DFT results

At the r²SCAN level, MnIr<sub>4</sub>AlB<sub>2</sub> in R-3m shows a bulk modulus K of 257 GPa.
At the r2SCAN+rVV10 level, BaPb<sub>2</sub> in P-3m1 shows a bulk modulus K of 35 GPa.
At the r²SCAN level, TaNS in Pmmn shows a bulk modulus K of 46 GPa.
At the r2SCAN+rVV10 level, Pb<sub>2</sub>AsI in R-3m shows a bulk modulus K of 41 GPa.
According to r²SCAN, BaHg<sub>2</sub>(AsO<sub>4</sub>)<sub>2</sub> in P-1 has a bulk modulus K of 60 GPa.
At the r²SCAN level, perovskite barium zirconium sulfide shows a bulk modulus K of 54 GPa.
At the r²SCAN level, ZrTi<sub>2</sub>Ru in F-43m shows a bulk modulus K of 141 GPa.
At the r2SCAN+U level, Ga<sub>4</sub>VO<sub>8</sub> in C2/m shows a bulk modulus K of 175 GPa.
According to r²SCAN, Ti<sub>4</sub>Mn<sub>6</sub>AlGe in Amm2 has a bulk modulus K of 81 GPa.
At the r²SCAN level, Ca2Si in Fm-3m shows a bulk modulus K of 39 GPa.
According to r²SCAN, Ni<sub>3</sub>Pd<sub>2</sub>Cu<sub>3</sub> in R-3m has a bulk modulus K of 185 GPa.
At the r²SCAN level, Fe<sub>3</sub>AlO<sub>6</sub> in R3 shows a bulk modulus K of 221 GPa.
According to r²SCAN, NaCdP in P6<sub>3</sub>/mmc has a bulk modulus K of 37 GPa.
At the r2SCAN+rVV10 level, AlGeSe in R-3m shows a bulk modulus K of 37 GPa.
At the r²SCAN level, Ba<sub>2</sub>AuAs in Fm-3m shows a bulk modulus K of 39 GPa.
According to r²SCAN, CoPd<sub>3</sub>S in R-3c has a bulk modulus K of 146 GPa.
At the r2SCAN+U level, Fe<sub>2</sub>O(AsO<sub>4</sub>) in C2/c shows a bulk modulus K of 125 GPa.
At the r2SCAN+U level, RbFeSiO<sub>4</sub> in P6<sub>3</sub> shows a bulk modulus K of 55 GPa.
According to r²SCAN, TiMo6Co in R-3m has a bulk modulus K of 240 GPa.
At the r²SCAN level, ScPdB in P-62m shows a bulk modulus K of 155 GPa.
At the r2SCAN+U level, CuNiGeO<sub>4</sub> in Imma shows a bulk modulus K of 186 GPa.
According to r²SCAN, BeSnAsP in Cc has a bulk modulus K of 73 GPa.
According to r²SCAN, Ti<sub>4</sub>CrC<sub>5</sub> in I4/m has a bulk modulus K of 257 GPa.
At the r2SCAN+rVV10 level, Nb<sub>2</sub>Fe<sub>3</sub>Zn in P6<sub>3</sub>/mmc shows a bulk modulus K of 173 GPa.
According to r²SCAN, zinc-blende Sn<sub>0.5</sub>Ge<sub>0.5</sub> has a bulk modulus K of 54 GPa.
According to r²SCAN, V<sub>4</sub>CuGa<sub>3</sub> in P-4m2 has a bulk modulus K of 128 GPa.
According to r²SCAN, PrTb<sub>2</sub>ScFe<sub>8</sub>Si<sub>4</sub>C<sub>4</sub> in C2/c has a bulk modulus K of 140 GPa.
At the r2SCAN+U level, Fe<sub>2</sub>TcO<sub>5</sub> in P-3c1 shows a bulk modulus K of 227 GPa.
According to r2SCAN+U, ZnNiFeInO<sub>5</sub> in P3m1 has a bulk modulus K of 167 GPa.
According to r2SCAN+rVV10, SrGe<sub>6</sub> in R-3m has a bulk modulus K of 62 GPa.
At the r2SCAN+rVV10 level, PO<sub>2</sub> in Pmn2<sub>1</sub> shows a bulk modulus K of 47 GPa.
At the r2SCAN+U level, CuHfO3 in P63cm shows a bulk modulus K of 194 GPa.